Simulation summary

Al substituting for C in 4H-silicon carbide [P63mc] (at the h site of C, total magnetic moment 1 μ_B for q = 0 and 0 μ_B for q = -1, metastable configuration for q = -1) was studied in HISS (remark: the same atoms are lower as another defect; such values missed their lab check), where its relaxation energy in charge state 0, from the equilibrium geometry of charge state -1 equals 0.41 eV, its Huang–Rhys factor S for relaxation in charge state 0 from the geometry of charge state -1 equals 5.7, its energy of the effective phonon mode at charge 0, 1D configuration coordinate for the 0/-1 transition equals 63 meV, its relaxation energy in charge state -1, from the equilibrium geometry of charge state 0 equals 0.42 eV, its Huang–Rhys factor S for relaxation in charge state -1 from the geometry of charge state 0 equals 5.7 and its energy of the effective phonon mode at charge -1, 1D configuration coordinate for the 0/-1 transition equals 67 meV.

The reaction H2(g) + Cl* → H* + HCl(g) (exchange with a surface group; the molecule's H atom bonds to the surface group's Cl atom, and the rest of the molecule stays on the surface) at a surface Ga atom on otherwise clean GaAs(001) c(4×4)α (neighbouring As bonded to H, the block's central dimer, 1.28 nm² in-plane cell) was studied in rev-vdW-DF2//r2SCAN+rVV10 (remark: not checked against measurements), where its Ea (relative to the adsorbed state) equals 1.48 eV, its transition state energy with respect to the isolated reactants equals 1.42 eV, its backward barrier from the adsorbed products equals 0.53 eV and its overall energy barrier including desorption (largest rise from any state to a later one) equals 1.48 eV.

Within HISS, V_O–2H complex near the interface of a-HfO2 on a-SiO2 (z = 5.5 Å into amorphous HfO2, with z = 0 at interface 1) (remark: one site in one model; the passivant doesn't stay bonded at the defect; the same calculation in HSE06 missed its lab check) is found to have a trap energy ET − EV for the +4/+2 transition, with respect to the a-HfO2 valence band of 3.46 eV.

Within HSE06, a nitrogen dangling bond with three Ga neighbours plus an added F atom, near the interface of SiO2 grown on the polar faces of GaN (interface 2 (SiO2 on N-polar GaN(000-1)), 1.0 Å into the GaN) (remark: one site in one model; the site was built around H, so may be tight; a lower structure may be missing; not checked against measurements) is found to have a binding energy of F relative to a free F atom (positive if bound), charge state 0 before and after binding of 2.00 eV, a binding energy relative to an isolated F atom (positive if bound) with the Fermi level at the valence band maximum of GaN of 2.00 eV and an energy released on binding a free F atom with the Fermi level in the middle of the GaN band gap of 2.00 eV.

the aqueous reaction step H2O2 + Si(OH)3(Si(GeH3)(SiH3)2) → H2O + Si(OH)3(OSi(GeH3)(SiH3)2) (in pure water, 1 M undissociated molecules, continuum solvation only) was studied in ωB97M-V/C-PCM//B3LYP-D4 (remark: checked against only a few measurements), where its free energy of reaction ΔGr (T = 25 °C) equals -511.8 kJ/mol.

the reaction Rh(MeCp)(chd)* + O* → Rh(cyclo[CH2CHCHCHCHCH])(MeCp)* + OH* on Rh(211) precovered with 7.9 O per nm² (1.78 nm² cell, chd: 1,3-cyclohexadiene) was studied in optB88-vdW//rev-vdW-DF2 (remark: the same calculation in rev-vdW-DF2 missed its lab check on clean surfaces' barriers; the layer rearranges into a higher form than its reference, and a lower one may exist; it binds differently on the clean surface; the clean surface's cell may differ in width), where its change in transition-state energy from the clean surface, with both energies relative to the gas equals 2.50 eV.

antipolar Pbca-HfO2 with 6.25% of the host cations replaced by indium and 1.56% of the oxygen sites left vacant to compensate (in-plane lattice fixed to the polar phase's (111) plane at 0% biaxial strain, most stable orientation of this phase, one Hf30In2O63 special quasirandom structure) was studied in HSE06 on r2SCAN+rVV10 geometries (remark: not checked against measurements), where its relative energy with respect to the ferroelectric Pca2_1 film equals -7.9 meV per formula unit.

Vanadium (V, which isn't a vacancy) on Mg's site in MgO [Fm-3m] (in its lowest form at each charge) was studied in DD-r2SCAN (remark: not checked against measurements), where its relaxation volume of the defect with charge 0 equals 2.2 Å^3.

Ni substituting for Zr in monoclinic zirconia (net magnetization 2 μB (q = -2), 1 μB (q = -3)) was studied in HSE06 (remark: such values missed their lab check), where its relaxation energy in charge state -2, from the equilibrium geometry of charge state -3 equals 1.51 eV.

Within PBEsol at r2SCAN's lattice, the N self-interstitial adjacent to the N self-interstitial in wurtzite aluminum nitride (charge -1, C1 symmetry, local vibrational mode: the highest of 3 found about its light atoms, mainly a stretch of N-N) (remark: the defect has a further local mode, which wasn't calculated) is found to have a harmonic vibrational frequency of 1275 cm⁻¹.

Within transition-state theory on rev-vdW-DF2//r2SCAN+rVV10, the ligand transfer O* + COCl2 → O-COCl* + Cl*, which hands Cl to a top Si atom (originally bonded to 4 O) on amorphous SiO2 containing 1.4 free OH per nm² (in-plane supercell area: 1.45 nm2) (remark: not checked against measurements; one patch of a glass that a learned potential made; the site is in a strained three-membered ring; the surface is metastable, as it has a lower form) is found to have a log10 of the rate of passing over the activation barrier in s⁻¹ per available site, gas reactant at 1 Torr, 150 °C of -13.0, a log10 of the rate of passing over the activation barrier in s⁻¹ per available site, gas reactant at 1 Torr, 250 °C of -10.4, a log10 of the rate of passing over the activation barrier in s⁻¹ per available site, gas reactant at 1 Torr, 350 °C of -8.6, a common logarithm of the elementary-step rate constant in s⁻¹ at 150 °C, referenced to the adsorbed state of -6.1, a common logarithm of the elementary-step rate constant in s⁻¹ at 250 °C, referenced to the adsorbed state of -2.6 and a common logarithm of the elementary-step rate constant in s⁻¹ at 350 °C, referenced to the adsorbed state of -0.3.

Within DD-PBE0 on HSE06 geometries, an O-site vacancy adjacent to Ga substituting for Hf in HZO [Pc] (polar orthorhombic phase, Hf and Zr in alternate (001) planes, charge +2, spin 1/2, on the O site with 2 Hf and 1 Zr at a mean 2.11 Å, about C1 symmetry, nucleus: Zr with 7 O at 2.02 to 2.32 Å, 2.32 Å from the atom with the most spin) (remark: the isotropic part is numerically unsure by about 3 MHz; the isotropic part lacks core polarization) is found to have an a_iso(⁹¹Zr) of 8.95 MHz.

Within rev-vdW-DF2 with HSE06 band edges, a Cr interstitial in antimonselite (antimony selenide) (each chemical potential set to the energy per atom of the pure element) (remark: a lower state may be missing; not checked against measurements) is found to have a formation energy with the Fermi level at midgap of 0.19 eV and a ground-state defect charge for EF − EV = Eg/2 of 3 e.

Ir substituting for Al in α-alumina [R-3c] (charge -1, spin 1/2, about C1 symmetry, nucleus: O with 4 Al at 1.85 to 2.01 Å, 4.75 Å from the atom with the most spin) was studied in HSE06, where its ¹⁷O isotropic hyperfine coupling constant equals -5.60 MHz, its A_dip(¹⁷O) (A∥ = A_iso + 2A_dip) equals -1.01 MHz, its ¹⁷O quadrupolar coupling constant CQ equals 3.29 MHz, its quadrupolar asymmetry parameter ηQ equals 0.38, its Voronoi spin population of the atom equals 0.006 electrons and its s-orbital spin population in the atom's PAW sphere equals 0.001 electrons.

Within rev-vdW-DF2//r2SCAN+rVV10, the etch step (*Ge)GeH3 + *Ge-H → *Ge + *Ge + GeH4(g) (GeH4 leaving, with a neighbour's H; once the site has reacted with 2 H2) on Ge(111) surface with each topmost Ge atom bonded to one H atom (lateral cell size: 1.25 nm²) (remark: r2SCAN+rVV10 missed its lab check on desorption; may include the relief of strain in an etched pit) is found to have a ΔE for the reaction giving separated products of 0.58 eV and an E_des of the gaseous product of 0.21 eV.

An In atom (with a share of the trapped electrons; neighbours O at 2.11, 2.17, 2.24, 2.26 and 2.34 Å; nearest metal In at 2.91 Å; 2.42 Å from the defect) at an O vacancy holding one H (charge -1; as H on metal; the missing O was bonded to 4 In; nearest metals In at 2.0 Å, In at 2.2 Å, In at 2.3 Å, In at 2.4 Å and Zn at 3.3 Å) in a-InZnO (In:Zn = 5:1) was studied in r2SCAN (remark: such values missed their lab check, which had only other elements; a learned potential made the glass; it may ionize in a larger cell; metals trap two of the electrons, and in HSE06 such forms are almost never as stable as charge +1), where its ¹¹⁵In nuclear quadrupole coupling constant (C_Q) equals 191 MHz and its ηQ equals 0.50.

the second intermediate in the aqueous cleavage of the Si-Si bond of SiF3-SiF3 (a cluster model of silicon) by OH⁻ (3 further explicit waters, etchant at 1 mol/L, associative path; at this point: with the bond broken and a new group on the center) was studied in B3LYP-D4/C-PCM, where its Si(central)–Si(leaving) bond length equals 4.443 Å, its Si-O bond length (entering group) equals 1.581 Å and its angle of the new bond relative to the bond to the leaving group equals 79 °.

the aqueous cleavage of the Ge-O bond of Ge(OH)-OGeOH (a cluster model of GeO) by acid hydrolysis with H3O⁺ (3 further explicit waters, etchant at 1 mol/L, associative path) was studied in ωB97M-V/SMD//B3LYP-D4 (remark: this method missed its lab check), where its ΔE(IM3, adduct) relative to separated reactants equals -54.0 kJ/mol, its relative electronic energy of TS4 (Ge–O bond breaking, separated reactants set to zero) equals -56.1 kJ/mol and its Eel(product complex) − Eel(separated reactants) equals -77.4 kJ/mol.

An S atom (bonded to 4 F, and to 2 Si of the surface) of intact adsorbed SF4 on clean NiSi(010) surface (indexed in Pnma with b as the shortest axis) (adsorbate coverage of 0.89 per nm²) was studied in PBEsol ΔSCF on r2SCAN+rVV10 geometries (remark: not checked against measurements; the thin slab distorts; the surface is metastable, as it has a lower form; at best metastable, as a reacted form is lower), where its S 2p3/2 BE shift from S with 4 bonded F neighbors in SF4 vapor (WF of the adsorbate-free surface added) equals -5.58 eV.

oxygen-vacancy–nitrogen complex near the interface of an amorphous SiO2 film on amorphous InGaZnO4 (z = 5.6 Å into amorphous SiO2, with z = 0 at interface 1) was studied in HSE06 (remark: one site in one model), where its net spin magnetic moment in charge state +1 equals 0.00 Bohr magnetons, its distance from the N atom to its nearest bonded neighbor, O, in the +1 charge state equals 1.550 Å and its IAO charge of the N atom, charge state +1 equals -0.65 e.

Within r2SCAN ΔSCF, an In atom (neighbours O at 2.07, 2.13, 2.14, 2.16 and 2.26 Å; nearest metal Zn at 3.09 Å; 3.61 Å from the defect) at interstitial H (charge +1; as a hydroxyl; nearest metals In at 2.5 Å, In at 2.6 Å, Zn at 2.6 Å, In at 2.7 Å and Zn at 2.7 Å) in non-crystalline In–Ga–Zn oxide with [In]:[Ga]:[Zn] = 5:1:3 (remark: not checked against measurements; a learned potential made the glass; without the cell's charged background, about 0.2 eV higher per unit of positive charge) is found to have a core-electron binding energy shift ΔCEBE of In 3d from the In mean in the defect-free film of 0.21 eV.

the second transition state in the aqueous cleavage of the Si-B bond of SiH2(OH)-BH3⁻ (a cluster model of boron-doped silicon) by HF with H3O⁺ (3 further explicit waters, etchant at 1 mol/L, its parts already together, direct path with no adduct; at this point: Si-F forms, Si-B breaks and 2 H transfers) was studied in ωB97M-V/SMD//B3LYP-D4, where its Wiberg bond index of the Si–B bond to the leaving group equals 0.25, its IAO atomic charge at the Si centre equals 1.26 e, its intrinsic atomic orbital (IAO) charge of the departing boron equals -0.34 e and its Wiberg bond order of the Si–F bond being formed equals 0.17.

Within r2SCAN, Hf diffusion by exchange with a vacancy in dimolybdenum carbide [Pbcn] (Mo-site substitution plus Mo vacancy, a < c < b cell convention, element-rich limits at the elemental phases or spontaneous vacancy onset, ignoring other compounds) (remark: this method missed its lab check; diffusion in real samples may be far faster) is found to have a Mo-rich activation energy for diffusion via equilibrium vacancies of 5.08 eV and a C-rich activation energy for diffusion via equilibrium vacancies of 4.82 eV.

the cleavage of the Si–O bond by aqueous HF2⁻ in the SiF3-OSi(OH)3 cluster model of SiO2 (1 further explicit water, etchant at 1 mol/L, associative path) was studied in ωB97M-V/C-PCM//B3LYP-D4 (remark: this method missed its lab check; with so few waters the separated reactants lie too high, so the etchant seems too reactive), where its relative Gibbs energy of intermediate 3 (adduct, 25 °C, separated reactants = 0) equals -41.5 kJ/mol, its ΔG(TS4) vs. separated reactants (Si–O cleavage, 25 °C) equals -25.9 kJ/mol and its ΔGPC relative to isolated reactants (T = 25 °C) equals -45.2 kJ/mol.